Calculated properties

Calculations on a single N adatom on the Al(100) surface with RPBE (remark: not checked against measurements) yield an energy of adsorption from the free atom (negative for stable adsorption) of -5.806 eV.